r2SCAN predicts that a (010)-oriented surface of La3Os [Pnma, #62] (terminated by La over LaOs) has a mean of the two principal surface stresses (tension positive) of 0.6 N/m.
r2SCAN gives the (211) surface of Y6Pt13Ga4 [Im-3m] (ending in half a plane of Ga over Y) a mean of the two principal surface stresses (tension positive) of 0.9 N/m.
r2SCAN gives a (111)-oriented surface of La2Cu3Ga [Fmmm, #69] (terminated by 2 Cu over 2 La) a mean of the two principal surface stresses (tension positive) of 0.5 N/m.
r2SCAN gives a (103)-oriented surface of CaCr2P2 [I4/mmm, #139] (terminated by Cr over P) a mean of the two principal surface stresses (tension positive) of 1.3 N/m.
r2SCAN predicts that a (101)-oriented surface of Ru2Al3 [I4/mmm, #139] (terminated by half a plane of Al over Al and Ru) has a mean of the two principal surface stresses (tension positive) of 2.0 N/m.
r2SCAN predicts that a (101)-oriented surface of Sr5InGe2 [I4/mcm, #140] (terminated by half a plane of Sr over half a plane of In, half a plane of Sr and Ge) has a mean of the two principal surface stresses (tension positive) of 0.1 N/m.
r2SCAN gives a (210)-oriented surface of PtSnTe [P213, #198] (terminated by Sn over Pt) a mean of the two principal surface stresses (tension positive) of -0.1 N/m.
r2SCAN gives a (0001)-oriented surface of calcite (CaCO3) (terminated by half a plane of Ca over CO3) a mean of the two principal surface stresses (tension positive) of 0.8 N/m.